Calculations on CsFeS2 (Immm) (+1% uniaxial strain along [010]) with r²SCAN yield a longest S–X distance (X = first-shell neighbor) of 2.239 Å and an average transverse strain of -0.146 %.
Calculations on WMo3S2Te6 (Imm2) (-1.5% uniaxial strain along [100]) with rev-vdW-DF2 yield a longest S–X distance (X = first-shell neighbor) of 2.445 Å and an average transverse strain of 0.316 %.
With GGA-PBEsol, we obtain for the sodium silver sulfide Na₃AgS₂ (Ibam, no. 72) (-0.5% (001) biaxial strain) a longest S–X distance (X = first-shell neighbor) of 2.354 Å and a strain perpendicular to the (001) plane of 0.523 %.
With PBE+D3(BJ), we obtain for the niobium tungsten sulfide NbWS₄ (Cm, no. 8) (+1.2% (100) biaxial strain) a longest S–X distance (X = first-shell neighbor) of 2.477 Å and a strain perpendicular to the (100) plane of -0.369 %.
With GGA-PBEsol, we obtain for the beryllium sulfide BeS₂ (Cccm, no. 66) a longest S–X distance (X = first-shell neighbor) of 2.102 Å.
Calculations on the cesium sulfide Cs₂S₃ (Cmc2₁, no. 36) (+2% (010) biaxial strain) with GGA-PBEsol yield a longest S–X distance (X = first-shell neighbor) of 2.090 Å and a strain perpendicular to the (010) plane of -2.161 %.
With PBE+D3(BJ), we obtain for PtSSe (C2/m, no. 12) (uniaxial strain ∥ [001]: -0.5%) a longest S–X distance (X = first-shell neighbor) of 2.410 Å and an average transverse strain of 0.220 %.
With PBE+D3(BJ), we obtain for Hf4SSe6Te (Pm) (-1.2% biaxial strain in the (001) plane) a longest S–X distance (X = first-shell neighbor) of 2.535 Å and a strain perpendicular to the (001) plane of 0.469 %.